SiOCH model surface of methylated a-SiO2 (2.8 Si-CH3/nm², 1.4 OH/nm²), reaction O-[C3H9Si]* + SiH2(NEt2)2 → O-SiH2(NEt2)* + [C3H9Si]NEt2 (SiH2(NEt2)2 = bis(diethylamino)silane) at a full inhibitor layer of (dimethylamino)trimethylsilane (bound by SiMe3(NMe2) + H* → SiC3H9* + C2H7N; 0.7 per nm²), 1.45 nm² cell | r²SCAN+rVV10 (remark: an unconfirmed saddle; one patch of a glass that a learned potential made; the slab may have a lower form) | reacting Si-N distance at the transition state (shorter of two): 1.82 Å | reacting Si-N distance at the transition state (longer of two): 2.30 Å | reacting Si-O distance at the transition state (shorter of two): 1.78 Å | reacting Si-O distance at the transition state (longer of two): 2.56 Å